hybrid DFT (HSE06) predicts that interstitial C in wurtzite BeO in P63mc (in the lowest form on its migration path) (remark: a rival form or path lies close; not checked against measurements) has a trace of the relaxation volume tensor for q = -2, E<sub>F</sub> at the VBM of 19.9 Å³ and a relaxation volume ΔV<sub>rel</sub> of the -2 charge state, Fermi energy at the conduction band edge of 3.9 Å³. RPBE//rev-vdW-DF2 predicts that the elementary step RuCl(CO)* → RuCl* + CO* over the Al termination of RuAl(100) in the presence of preadsorbed iodine (5.6 atoms/nm²) (in-plane cell area 1.07 nm²) (remark: this method puts whole depositions too far uphill; the surface itself rearranges) has a surface reaction energy ΔE, each adsorbate in its own cell of 0.95 eV. r2SCAN+rVV10 predicts that one Ag atom on free-standing monolayer h-BN with a four-atom hole (one N and its three neighbours) whose 6 rim atoms each carry one H (at the transition state for passing through) has a normal distance to the central plane of the 2D layer of 0.00 Å, a net Bader charge of Ag of 0.05 e, a Hirshfeld atomic spin moment, Ag of 0.51 μ_B, a total magnetic moment of 1 μ_B, a distance of closest approach between Ag and H atoms of 2.16 Å and a distance of closest approach between Ag and N atoms of 2.50 Å. ωB97X-D3(BJ) predicts that an intermediate of the gas-phase ligand exchange Ru(CH3)Cp(CO)2 + AlH3 → RuH(CH3)(CO)2 + AlH2Cp (spin multiplicity 1, containing both the breaking and the forming bonds) has an Al-C internuclear distance for the bond formed in going from reactants to products of 2.02 Å and a Mayer bond index of the Al-C bond that the reaction creates of 1.07. hybrid DFT (HSE06) gives isolated Ni adatom on an unsupported 1T-SnS<sub>2</sub> monolayer (remark: not checked against measurements) a binding energy of the free neutral atom to the sheet (positive if bound) of 3.04 eV. r2SCAN-D4/SMD//B3LYP-D4 gives the reaction CH<sub>3</sub>C(O)OOH + GeH<sub>2</sub>(GeH<sub>3</sub>)<sub>2</sub> → CH<sub>3</sub>COOH + GeH(OH)(GeH<sub>3</sub>)<sub>2</sub> in aqueous solution (solutes in molecular (undissociated) form, 1 M in pure water, implicit solvation only) (remark: checked against only a few measurements) a free energy of reaction ΔG<sub>r</sub> (T = 25 °C) of -341.9 kJ mol⁻¹. transition-state theory on CCSD(T)//PBE0-D3(BJ) predicts that the gas-phase reaction SeH(OiPr) → SeH(OH) + propene (remark: not checked against measurements) has a log10 of the high-pressure-limit unimolecular rate constant k∞ in s⁻¹ at 200 °C of -12.9, a log10 of the high-pressure-limit unimolecular rate constant k∞ in s⁻¹ at 300 °C of -8.2 and a log10 of the high-pressure-limit unimolecular rate constant k∞ in s⁻¹ at 400 °C of -4.9. hybrid DFT (HSE06) predicts that Sc3Cu4Si4 in Immm (r2SCAN structure, axes a < b < c) has an areal ballistic conductance for transport normal to the (111) plane of 0.305 ×10¹⁵ S/m². r2SCAN+rVV10 gives O vacancy in the vicinity of the a-In<sub>3</sub>GaZn<sub>2</sub>O<sub>8</sub>/a-Al<sub>2</sub>O<sub>3</sub> interface (2.4 Å into the amorphous In3GaZn2O8 from interface 2, total charge 0, reaction: the O vacancy + H2 → 2 H on its cations) (remark: one path at one site in one model; not checked against measurements) a forward reaction barrier of 1.36 eV, a reverse barrier of 0.88 eV and a reaction energy (negative = exothermic) of 0.48 eV. scalar-relativistic MP2 predicts that a neutral H atom interacting with a neutral Zn atom in vacuum (energy: CM frame, scattering: classical, potential: repulsive part, state: lowest found) (remark: not checked against measurements) has a momentum-transfer cross section at 100 eV of 0.766 Å², a momentum-transfer cross section at 300 eV of 0.350 Å², a momentum-transfer cross section at 1000 eV of 0.128 Å² and a momentum-transfer cross section at 3000 eV of 0.0391 Å². PBEsol on r2SCAN geometries predicts that slip by 1/2[1-10] on (111) in C in Fd-3m (in the shuffle set, with 10×10²⁰ free electrons per cm³) (remark: not checked against measurements) has an unstable stacking-fault energy, relaxed only along the normal of 8252 mJ/m². DFT (r2SCAN) gives the nitrogen-on-oxygen substitutional defect in InGaZnO<sub>4</sub> (amorphous, low density, 4.75 g/cm³) (O site with Ga–O = 1.82 Å and In–O = 2.06, 2.11 Å before defect formation, E<sub>F</sub> = E<sub>CBM</sub>, chemical potentials from ½N<sub>2</sub> and ½O<sub>2</sub>) (remark: a learned potential made the glass; not checked against measurements, and a related check on crystals missed; a single hole may be bound too weakly; one site in one model) a formation energy in charge state 0 of 4.75 eV. hybrid DFT (HSE06) gives interstitial Mn in diamond cubic Si in Fd-3m (in its lowest form at each charge) a lowest principal value of the force dipole tensor at defect charge q = 0 (positive when it dilates the crystal) of 1.5 eV, a middle principal value of the elastic dipole tensor P<sub>ij</sub> at q = 0 (positive = expands the crystal) of 1.5 eV and an elastic dipole tensor, max. principal value (q = 0, > 0 for expansion) of 3.6 eV. PBE0-D3(BJ)//ωB97X-D3(BJ) gives the gas-phase dissociative ionization e⁻ + Te(SiH3)Cl → Te(SiH3)⁺ + Cl + 2 e⁻ (remark: not checked against measurements) a thermodynamic energy threshold E<sub>thr</sub> at 0 K of 11.05 eV. rev-vdW-DF2 gives the elementary step CH<sub>2</sub>C(OH)CHCO* + * → CH<sub>2</sub>C(O)CHCO* + H* on Ru(0001) a stretched O-H bond length in the TS geometry (bond breaking) of 1.32 Å, a magnitude of the TS imaginary frequency with the slab atoms held fixed of 1288 cm-1, a net QTAIM charge on the adsorbate in the transition state of -0.92 e and an E<sub>ZPE</sub>(TS) − E<sub>ZPE</sub>(IS) of -0.18 eV. rev-vdW-DF2 gives CH<sub>3</sub>C(CH)CH_ads on tungsten (110) a total net Bader charge summed over the adsorbate atoms of -1.32 e, an adsorption-induced work function shift Δφ for a surface area of 1.14 nm² per adsorbate of -0.49 eV and a highest-frequency harmonic mode of the adsorbate of 3023 cm-1. binary-encounter-Bethe (BEB) theory on Hartree-Fock orbitals with an ωB97M-V threshold predicts that gaseous iPr-fmd (name: the neutral radical of the N,N'-diisopropylformamidinato ligand) (remark: not checked against measurements) has a Maxwellian electron-impact ionization rate coefficient at T<sub>e</sub> = 2 eV of 2.9e-16 m³/s, a Maxwellian electron-impact ionization rate coefficient at T<sub>e</sub> = 3 eV of 2.7e-15 m³/s, a Maxwellian electron-impact ionization rate coefficient at T<sub>e</sub> = 5 eV of 2.1e-14 m³/s and a Maxwellian electron-impact ionization rate coefficient at T<sub>e</sub> = 10 eV of 1.3e-13 m³/s. hybrid DFT (HSE06) gives an interstitial O2 molecule in amorphous In-Ga-Zn oxide (In:Ga:Zn = 1:3:6) (at a site beside a void where it rests at charge 0 as a triplet O2 molecule, with O bonded to no metal, and O bonded to no metal) (remark: a learned potential made the glass; not checked against measurements, and a related check on crystals missed; one site in one model) an effective Hubbard correlation energy U of the defect of -0.15 eV. DFT (LDA) predicts that L12 Al<sub>3</sub>Sc Σ5 (310)[001] STGB containing Mn substituted for Sc (number of solute atoms per unit GB area = 0.95 nm⁻²) has a m_Mn, magnetic moment of the Mn solute of 2.71 μ_B. r2SCAN-D4//ωB97X-D3(BJ) gives the gas-phase reaction Si(CH3)2(N(CH3)2)2 + Si(CH3)(OSiH3)3 → Si(CH3)3(N(CH3)2) + Si(OSiH3)3(N(CH3)2) (second reactant: a molecular model of a methyl; surface modeled: a low-k organosilicate) (remark: not checked against measurements) a H(TS) − H(separated reactants) at 298 K on the singlet (S = 0) surface of 228.3 kJ mol⁻¹. r2SCAN on HSE06 geometries gives Al on Si's site next to N on O's site in α-quartz SiO2 in P3221 (charge +1, spin 1/2, about C1 symmetry, nucleus: O with 1 Si at 1.59 Å and 1 Al at 1.69 Å, 2.61 Å from the atom with the most spin) (remark: in a test radical the isotropic part was over 25% off the all-electron value) a ¹⁷O hyperfine coupling (A<sub>xx</sub> + A<sub>yy</sub> + A<sub>zz</sub>)/3 of -12.1 MHz and an anisotropic part b of the ¹⁷O hyperfine interaction (A∥ = a<sub>iso</sub> + 2b) of -2.53 MHz. transition-state theory on r2SCAN+rVV10 gives the reaction Si-N + H2 → Si-H + H-N of one molecule with one Si-N bond in amorphous SiOCN with 11% H (modelled as Si40O40N18C10H14) (at one 1.77 Å bond picked as typical, with the attacked Si bonded to 1 O, 2 N and 1 C, and the leaving N to 3 Si at angles of 107° and 122° to the bond) (remark: not checked against measurements; the glass is a bond-switching model; the attacked bond doesn't fully break; no tunnelling or back reaction) a lg A at 25 °C (prefactor A in s⁻¹, incl. ZPVE contribution) of 13.2, a log10 of the rate constant in s⁻¹ from the pre-reaction complex at 400 °C of 4.2, a log10(r/s⁻¹) for the per-bond rate r at 400 °C and an equilibrium gas pressure of 1 bar of -12.9, a lg A at 400 °C (prefactor A in s⁻¹, incl. ZPVE contribution) of 12.8, a log10 of the rate constant in s⁻¹ from the pre-reaction complex at 900 °C of 7.6 and a log10(r/s⁻¹) for the per-bond rate r at 900 °C and an equilibrium gas pressure of 1 bar of -4.7. DD-PBE0 gives N on O's site in amorphous In-Ga-Zn oxide (In:Ga:Zn = 3:2:1) (at an O site originally bonded to Zn at 2.01 Å, In at 2.04 Å, In at 2.10 Å) (remark: a learned potential made the glass; not checked against measurements, and a related check on crystals missed; a single hole may be bound too weakly; one site in one model) a (0/+) CTL below the CBM of 0.96 eV, a (−/0) CTL below the CBM of 1.32 eV, a (0/+) CTL above the VBM of 2.08 eV and a (−/0) CTL above the VBM of 1.73 eV. scalar-relativistic ωB97M-V predicts that a neutral V atom interacting with a neutral Os atom in vacuum (zero of energy at infinitely separated atoms, lowest electronic state obtained) (remark: not checked against measurements) has an energy relative to the separated atoms at R = 0.7 Å of 675.4 eV, an energy relative to the separated atoms at R = 0.8 Å of 379.4 eV and an energy relative to the separated atoms at R = 0.9 Å of 217.7 eV. hybrid DFT (HSE06) predicts that free-standing InSe monolayer with Cl at the Se site (remark: such sites, shapes and spins missed their lab check) has a total magnetic moment (spin only) in charge state +1 of 0.0 μ_B, a distance from Cl to the nearest In atom, charge state q = +1 of 2.73 Å, a net atomic charge of Cl from Bader analysis, charge state +1 of -0.67 e, a total magnetic moment (spin only) in charge state -1 of 0.0 μ_B, a distance from Cl to the nearest In atom, charge state q = -1 of 2.45 Å and a net atomic charge of Cl from Bader analysis, charge state -1 of -0.67 e. LAK on r2SCAN geometries predicts that 3C-SiC (space group F-43m) doped with 3.0×10²¹ cm⁻³ Bi occupying 6.25% of the Si sites (neutral dopants in a periodic supercell, undoped r2SCAN lattice parameters, without SOC) (remark: not checked against measurements) has a Fermi level position above the CBM of 0.895 eV. LC-ωPBE-D3(BJ)/SMD//B3LYP-D4 with no outer waters and a literature proton hydration energy predicts that the aqueous-phase deprotonation step [Ag(HSO<sub>4</sub>)(H<sub>2</sub>O)<sub>3</sub>] → [Ag(SO<sub>4</sub>)(H<sub>2</sub>O)<sub>3</sub>]⁻ + H⁺ (ligand, in any protonation state: sulfate) (remark: the same calculation in ωB97M-V/SMD missed its lab check; the method's mean absolute error on like measurements is 4.1 log units; a structure keeps a stray imaginary mode) has an ionisation constant pKa at 25 °C of 3.1. DFT (r2SCAN) predicts that the fcc Ir(111)/TaN(111)/fcc Ir(111) junction with 15 atomic layers of Ta-terminated rock-salt TaN (stack listed bottom to top, 4:3:4 surface unit cells, maximum strain 0.7%, twist between close-packed rows of successive crystals 30° then 30°, leads aligned) (remark: this method missed its lab check; an idealized interface; a lower structure may exist) has an adhesion energy between the TaN and the upper Ir of 6.15 J m-2. B2GP-PLYP-D3(BJ)//ωB97X-D3(BJ) gives gaseous ZnH(NiPr2) (name: (diisopropylamido)hydridozinc) (remark: not checked against measurements; the ion is at best metastable) an adiabatic electron affinity E<sub>ea</sub> of -0.43 eV and a VDE (anion) of 0.61 eV. r2SCAN-D4//ωB97X-D3(BJ) gives the gas-phase dissociative ionization e⁻ + InMe(nPr) → In(nPr) + CH3⁺ + 2 e⁻ (remark: not checked against measurements) a thermodynamic energy threshold E<sub>thr</sub> at 0 K of 11.30 eV. r2SCAN+rVV10 gives a free-standing (100)-cut membrane of rutile-structured GeO<sub>2</sub> (P42/mnm) comprising 8 cationic layers (clean surface) (remark: not checked against measurements) an E<sub>surf</sub> (mean of both faces) of 1.48 J m-2, a total energy referenced to the bulk rutile structure (space group P42/mnm) of 291.7 meV per cation and a size of the vacuum-level shift from one face to the other of 0.00 eV. ωB97M-V//ωB97X-D3(BJ) predicts that RhF<sub>2</sub>(OH)⁻(g) → RhF(OH)(g) + F⁻(g) (remark: not checked against measurements) has a 0 K dissociation energy of 2.74 eV.